[DFT-r2SCAN] ZrNi₂P₂ in No. 139: lattice constant a = 3.692 Å, lattice constant c = 9.458 Å, density = 6.968 g/cm³, mean distance to the nearest neighbour = 2.349 Å, shortest distance from Ni to its first shell of neighbours = 2.225 Å, longest distance from Ni to its first shell of neighbours = 2.225 Å